Simulation summary

HfRu2IrB (P4/mmm), 193Ir Mössbauer spectrum
functional: r2SCAN
quadrupole splitting (Ir): -2.51 mm/s
field gradient Vzz (Ir): -16.3 ×10²¹ V/m²
field gradient's asymmetry (Ir): 0.00

LaNbGe (I4/mmm)
functional: r2SCAN
field gradient Vzz (La): -2.20 ×10²¹ V/m²
field gradient's asymmetry (La): 0.75
quadrupole coupling size (La): 11.0 MHz
highest NQR line (La): 2.21 MHz
field gradient Vzz (Nb): -3.62 ×10²¹ V/m²
field gradient's asymmetry (Nb): 0.83

VCo₂Ni (R3̄m)
functional: r2SCAN with spin–orbit coupling
orbital moments (spins along a, Ni): 0.012 μB

Pd₈AuBi₂ (Imm2)
functional: r2SCAN
field gradient Vzz (Au): -7.53 ×10²¹ V/m²
field gradient's asymmetry (Au): 0.81
quadrupole coupling size (Au): 99.5 MHz
highest NQR line (Au): 54.9 MHz

Y3RuSe (P21/m)
functional: r2SCAN+rVV10
field gradient Vzz (Ru): -6.66 ×10²¹ V/m²
field gradient's asymmetry (Ru): 0.25
quadrupole coupling size (Ru): 74.1 MHz
highest NQR line (Ru): 22.0 MHz
field gradient Vzz (Se): 3.57 ×10²¹ V/m²
field gradient's asymmetry (Se): 0.47

CaIrIn₂Al₂ (Pmma), 193Ir Mössbauer spectroscopy
functional: r2SCAN
quadrupole splitting (Ir): -0.35 mm/s
field gradient Vzz (Ir): -2.25 ×10²¹ V/m²
field gradient's asymmetry (Ir): 0.17

Cr₂GeC MAX phase
functional: r2SCAN with spin–orbit coupling
magnetic anisotropy constant: -0.13 MJ/m³
magnetic anisotropy energy: -0.020 meV per magnetic atom

rhombohedral GeSb₂Te₄(0001)/hexagonal BN(0001) heterointerface
functional: r2SCAN+rVV10 with HSE06 band edges
remark: this method missed its lab check
conduction offset (film less substrate): -3.23 eV